First-principles data

r2SCAN run on Ti4C3O (R-3m), (01-18) surface finished: surface energy σ = 1.7 J m-2
r2SCAN run on monoclinic AgAlSeS (Cc, No. 9) finished: E_form = -0.8 eV atom⁻¹
r2SCAN with independent particles and HSE06's gap, where absorption reaches 1 per μm run on orthorhombic Bi2SeS2 (Pnma, No. 62) (remark: by direct transitions alone, 0.20 eV above the indirect gap) finished: E(α = 1 μm⁻¹) = 2.09 eV
r2SCAN run on cubic Ti3Sn (Pm-3n, No. 223), (100) slab finished: vacuum work function = 3.7 eV
r2SCAN+rVV10 run on tetragonal MgAl (P4/mmm, No. 123), (201) slab finished: surface energy σ = 1.0 J m-2
r2SCAN run on MgSc2S4 (Fd-3m) (remark: without LO-TO splitting) finished: ω_max(Γ) = 363 1/cm
Boltzmann equation in r2SCAN run on tetragonal Sc2IrO6 (P42/mnm, No. 136) (remark: without scattering by spins) finished: κ_L anisotropy (max/min) at 300 K from the r²SCAN phonon BTE = 1.06, lattice thermal conductivity along the least conductive direction at 300 K (BTE, r2SCAN) = 13.27 W/(m·K), orientationally averaged κ_lat at 300 K from r2SCAN = 13.6 W/(m·K)
r2SCAN run on TaRu2 (Pnma), (001) surface finished: vacuum work function = 4.4 eV